First-principles data

According to GGA-PBE, rocksalt erbium monosulfide (remark: not the ground state) has an a of 5.569 Å, a mass per unit volume of 7.664 g/cc and an average nearest-neighbor distance ⟨dNN⟩ of 2.785 Å. Measurements on it find a = 5.424 Å (NaCl type) and a density of 8.38 g/cm³.

At the GGA-PBE level, PbSnO2 [R3m] (-1.5% biaxial strain in the (0001) plane) shows an a of 3.741 Å, a lattice constant c of 18.55 Å, a mass per unit volume of 7.933 g/cc, an average nearest-neighbor distance ⟨dNN⟩ of 2.226 Å, a shortest Pb nearest-neighbour distance of 2.416 Å and a distance from lead to the furthest atom in its first coordination sphere of 2.416 Å.

At the DFT-LDA level, In2AlPAs2 [Cm] (under an applied pressure of 3 GPa) shows an a of 13.46 Å, a b-axis length of 4.076 Å, a lattice constant c of 5.750 Å, a mass per unit volume of 5.086 g/cc, an average nearest-neighbor distance ⟨dNN⟩ of 2.411 Å and a shortest In nearest-neighbour distance of 2.496 Å.

At the GGA-PBEsol level, rutile MgF2 [P42/mnm] (-2.4% biaxial strain in the (001) plane) shows an a of 4.528 Å, a lattice constant c of 3.114 Å, a mass per unit volume of 3.242 g/cc, an average nearest-neighbor distance ⟨dNN⟩ of 1.947 Å, a shortest Mg nearest-neighbour distance of 1.947 Å and a distance from magnesium to the furthest atom in its first coordination sphere of 2.000 Å. Experimentally, unstrained MgF2 (sellaite, P42/mnm) has a density of 3.148 g/cm³. Experimentally, unstrained MgF2 (tP6, P42/mnm) has a = 4.62 Å.